Simulation summary

- monoclinic HfO2(010) between TiN(001) electrodes with 3.7 more O per nm², O atom (bonded to 1 Ti at 1.81 Å and 1 Hf at 1.97 Å with an angle of 122°; 2.5 Å from the defect's centre; 1.9 Å into the monoclinic HfO2(010) from the electrode's outer plane) at interstitial F (2.6 Å into the monoclinic HfO2(010) from the electrode's outer plane) in a stack: r2SCAN meta-GGA (remark: one small model of the interface; includes a wider rearrangement of the stack) topological (Bader) charge of O in the ground state -1.20 e, number of screening electrons drawn onto the core-hole atom in states within roughly 1 eV of the Fermi energy 0.00
- ZnGaInO<sub>4</sub> in P2/m, pair made of a hafnium-on-indium substitution and an aluminum-on-gallium substitution (Hf<sub>In</sub>–Al<sub>Ga</sub>), ordered Ga/Zn rows, defect charge +1, site: In, nearest neighbors: 6 × O at 2.17–2.23 Å: r2SCAN meta-GGA QTAIM charge of a single O atom 1.2 Å away from the defect centre -1.41 e, QTAIM charge of a single O atom 1.3 Å away from the defect centre -1.45 e, 2-atom average of the O net atomic charge (Bader) at 2.7 Å from the defect center -1.30 e, 2-atom average of the O net atomic charge (Bader) at 2.8 Å from the defect center -1.43 e, 2-atom average of the Zn net atomic charge (Bader) at 2.9 Å from the defect center 1.34 e, 2-atom average of the O net atomic charge (Bader) at 3.0 Å from the defect center -1.31 e
- monoclinic HfO2 in P21/c, interstitial B, charge +3, atom: O with 1 B at 1.43 Å and 3 Hf at 2.18 to 2.32 Å, 1.4 Å from the defect: r2SCAN meta-GGA QTAIM atomic charge of O in the ground state -1.49 e, shift in the QTAIM atomic charge of O from its value in the defect-free crystal -0.20 e
- alpha-quartz SiO2 in P3221, Al on Si's site next to S on O's site, charge +1: r2SCAN meta-GGA QTAIM charge of a single O atom 4.4 Å away from the defect centre -1.62 e, QTAIM charge of a single Si atom 4.4 Å away from the defect centre 3.22 e, QTAIM charge of a single O atom 5.8 Å away from the defect centre -1.61 e
- clean Ir(111), O atom (in O3Ru; bonded to Ru, and to Ir of the surface; one of 2 alike) of reacted RuO4 (split into O3Ru (on Ir) and O (on Ir)), adsorbate coverage of 0.98 per nm²: r2SCAN on r2SCAN+rVV10 geometries (remark: other products may be lower) Q<sub>Bader</sub> of O (ground state) -0.74 e, QTAIM charge of O in the presence of the core hole, including the hole's charge -0.58 e, gain in QTAIM electron population of the adsorbate due to the core hole (exaggerates the charge transfer) 0.88
- Mo(110) surface with a 1/2 ML (2×1) oxygen overlayer in threefold sites, O atom (in C6H15O3Si; bonded to C and Si; one of 2 alike) of reacted Si(OEt)4 (split into C6H15O3Si (on Mo and O) and C2H5O (on Mo)), adsorbate coverage of 0.89 per nm²: r2SCAN on r2SCAN+rVV10 geometries (remark: other products may be lower) Q<sub>Bader</sub> of O (ground state) -1.40 e
- hydroxylated (0001) surface of wurtzite ZnO with 5.6 bridging OH groups per nm², surface O atom (bonded to H and 2 Zn; donating an H bond to O; 0.2 Å above the adsorbate-free surface's top heavy atom; one of 2 alike) beside the adsorbed product of the step O-ZnEt* + H2O → O-Zn(OH)* + C2H6 (earlier: ZnEt2 binds at O-H and loses Et as C2H6), adsorbate coverage of 0.92 per nm²: r2SCAN on r2SCAN+rVV10 geometries (remark: the slab has an unscreened polarization field; the product may have lower forms) Q<sub>Bader</sub> of O (ground state) -1.32 e, QTAIM charge of O in the presence of the core hole, including the hole's charge -0.82 e, difference between the highest and lowest initial-state O 1s shifts of like atoms 0.25 eV
- sinoite (Si<sub>2</sub>N<sub>2</sub>O), hydrogen in an interstitial position (H<sub>i</sub>), charge +1, atom: O with 2 Si at 1.61 to 1.66 Å, 3.6 Å from the defect: r2SCAN meta-GGA QTAIM atomic charge of O in the ground state -1.63 e, shift in the QTAIM atomic charge of O from its value in the defect-free crystal 0.01 e
- clean W(110), O atom (in OH; bonded to H, and to 3 W of the surface; one of 2 alike) of reacted H2O2 (split into 2 × OH (on W)), adsorbate coverage of 0.88 per nm²: r2SCAN on r2SCAN+rVV10 geometries (remark: other products may be lower) Q<sub>Bader</sub> of O (ground state) -1.34 e, QTAIM charge of O in the presence of the core hole, including the hole's charge -0.93 e, gain in QTAIM electron population of the adsorbate due to the core hole (exaggerates the charge transfer) 0.48
- clean Ru(0001), O atom (bonded to H and C, and to Ru of the surface) of intact adsorbed EtOH, adsorbate coverage of 0.99 per nm²: r2SCAN on r2SCAN+rVV10 geometries Q<sub>Bader</sub> of O (ground state) -1.17 e, QTAIM charge of O in the presence of the core hole, including the hole's charge -0.86 e, gain in QTAIM electron population of the adsorbate due to the core hole (exaggerates the charge transfer) 0.47
- ordered Hf<sub>0.5</sub>Zr<sub>0.5</sub>O<sub>2</sub> in Pc, nitrogen-on-oxygen substitution (N<sub>O</sub>), polar orthorhombic phase, alternating Hf/Zr (001) layers, charge state +1, O site coordinated by 2 Hf (2.04–2.13 Å) and 1 Zr (2.17 Å): r2SCAN meta-GGA 2-atom average of the O net atomic charge (Bader) at 4.0 Å from the defect center -1.34 e, QTAIM charge of a single O atom 4.3 Å away from the defect centre -1.33 e, QTAIM charge of a single O atom 4.8 Å away from the defect centre -1.33 e
- rutile SnO<sub>2</sub> in P4<sub>2</sub>/mnm, tantalum-on-tin substitution (Ta<sub>Sn</sub>), charge +1, atom: O with 1 Ta at 2.00 Å and 2 Sn at 2.11 to 2.12 Å, 2.0 Å from the defect: r2SCAN meta-GGA QTAIM atomic charge of O in the ground state -1.26 e, shift in the QTAIM atomic charge of O from its value in the defect-free crystal 0.03 e
- monoclinic ZrO<sub>2</sub>, pair made of hydrogen in an interstitial position and a nitrogen-on-oxygen substitution (H<sub>i</sub>–N<sub>O</sub>), charge state +2, at the O site coordinated by 3 Zr at 2.05–2.16 Å: r2SCAN meta-GGA QTAIM charge of a single O atom 1.7 Å away from the defect centre -0.91 e, QTAIM charge of a single O atom 2.4 Å away from the defect centre -1.30 e, 2-atom average of the Zr net atomic charge (Bader) at 2.4 Å from the defect center 2.62 e, 2-atom average of the O net atomic charge (Bader) at 2.7 Å from the defect center -1.36 e, QTAIM charge of a single Zr atom 2.8 Å away from the defect centre 2.66 e, 2-atom average of the O net atomic charge (Bader) at 2.8 Å from the defect center -1.37 e
- ZrSiO<sub>4</sub> in I4<sub>1</sub>/amd, zirconium–oxygen divacancy (v<sub>Zr</sub>–v<sub>O</sub>), net charge -2 e: r2SCAN meta-GGA QTAIM charge of a single O atom 2.3 Å away from the defect centre -1.43 e, 2-atom average of the O net atomic charge (Bader) at 2.5 Å from the defect center -1.45 e, 2-atom average of the O net atomic charge (Bader) at 2.6 Å from the defect center -1.46 e, QTAIM charge of a single Zr atom 2.9 Å away from the defect centre 2.73 e, QTAIM charge of a single Si atom 3.0 Å away from the defect centre 3.20 e, QTAIM charge of a single O atom 3.2 Å away from the defect centre -1.43 e
- sapphire (Al<sub>2</sub>O<sub>3</sub>), pair made of a missing aluminum atom and a gallium-on-aluminum substitution (v<sub>Al</sub>–Ga<sub>Al</sub>), net charge -3 e: r2SCAN meta-GGA QTAIM charge of a single O atom 2.6 Å away from the defect centre -1.61 e, QTAIM charge of a single O atom 2.7 Å away from the defect centre -1.68 e, QTAIM charge of a single O atom 3.0 Å away from the defect centre -1.52 e, QTAIM charge of a single O atom 3.2 Å away from the defect centre -1.65 e, QTAIM charge of a single O atom 3.5 Å away from the defect centre -1.65 e, QTAIM charge of a single Al atom 3.8 Å away from the defect centre 2.53 e
- cubic In<sub>2</sub>O<sub>3</sub>, pair made of an oxygen self-interstitial and an oxygen self-interstitial (O<sub>i</sub>–O<sub>i</sub>), net charge -2 e: r2SCAN meta-GGA Bader charge of one O atom 2.4 Å from the defect center (higher value of the 2 types at that distance) -0.72 e, QTAIM charge of a single In atom 2.9 Å away from the defect centre 1.96 e, QTAIM charge of a single O atom 3.3 Å away from the defect centre -1.28 e, QTAIM charge of a single In atom 3.5 Å away from the defect centre 1.96 e, QTAIM charge of a single O atom 3.5 Å away from the defect centre -1.28 e, QTAIM charge of a single In atom 4.0 Å away from the defect centre 1.97 e
- clean (100)-oriented MgO surface, O atom (bonded to C; O-C 1.15 Å) of intact adsorbed W(CO)6, adsorbate coverage of 0.71 per nm²: r2SCAN on r2SCAN+rVV10 geometries Q<sub>Bader</sub> of O (ground state) -1.15 e, QTAIM charge of O in the presence of the core hole, including the hole's charge -0.69 e, gain in QTAIM electron population of the adsorbate due to the core hole (exaggerates the charge transfer) 0.16
- TaN(001)/a-HfO<sub>2</sub>/TaN(001) MIM structure, O atom (bonded to 3 Hf at 1.99 to 2.52 Å; 4.1 Å into the amorphous HfO2 from the electrode's outer plane) in a stack: r2SCAN meta-GGA (remark: one small model of the interface) topological (Bader) charge of O in the ground state -1.32 e, number of screening electrons drawn onto the core-hole atom in states within roughly 1 eV of the Fermi energy 0.00
- bare Si(100), with buckled dimers (p(2×2)), O atom (bonded to C and Ti; one of 2 alike) of intact adsorbed Ti(OMe)4, coverage 0.85 per nm²: r2SCAN on r2SCAN+rVV10 geometries Q<sub>Bader</sub> of O (ground state) -1.11 e, difference between the highest and lowest initial-state O 1s shifts of like atoms 0.06 eV
- anatase (TiO<sub>2</sub>), pair made of hydrogen in an interstitial position and a missing oxygen atom (H<sub>i</sub>–v<sub>O</sub>), charge +1, atom: O with 3 Ti at 1.85 to 2.01 Å, 3.8 Å from the defect: r2SCAN meta-GGA (remark: the H fills the vacancy) QTAIM atomic charge of O in the ground state -1.15 e, shift in the QTAIM atomic charge of O from its value in the defect-free crystal 0.01 e
- amorphous HfO2 between Ti3AlC(001) electrodes, O atom (bonded to 1 Si at 1.65 Å and 2 Hf at 2.04 to 2.15 Å; bonded to the added Si; 4.6 Å into the amorphous HfO2 from the electrode's outer plane) at Si on Hf's site (3.2 Å into the amorphous HfO2 from the electrode's outer plane) in a stack: r2SCAN meta-GGA (remark: one small model of the interface; the stack's own moments are left out) topological (Bader) charge of O in the ground state -1.52 e, number of screening electrons drawn onto the core-hole atom in states within roughly 1 eV of the Fermi energy 0.00
- Si<sub>0.5</sub>Ge<sub>0.5</sub>(100) with Si–OH and Ge–H on every dimer, alternating sides along the dimer row, surface O atom (bonded to Si, and to Mo of the adsorbate; level with the adsorbate-free surface's top heavy atom) beside the adsorbed product of the step O-H* + MoO2Cl2 → O-MoO2Cl* + HCl, adsorbate coverage of 0.82 per nm²: r2SCAN on r2SCAN+rVV10 geometries (remark: one random arrangement of the alloy; the product may have lower forms) Q<sub>Bader</sub> of O (ground state) -1.30 e
- β-Si3N4(0001) with 6.0 NH2 and 6.0 NH per nm², O atom (bonded to C and Hf; accepting an H bond from N; one of 4 alike) of intact adsorbed Hf(OMe)4, coverage 0.67 per nm²: r2SCAN on r2SCAN+rVV10 geometries Q<sub>Bader</sub> of O (ground state) -1.24 e, QTAIM charge of O in the presence of the core hole, including the hole's charge -0.71 e, gain in QTAIM electron population of the adsorbate due to the core hole (exaggerates the charge transfer) 0.09, difference between the highest and lowest initial-state O 1s shifts of like atoms 0.33 eV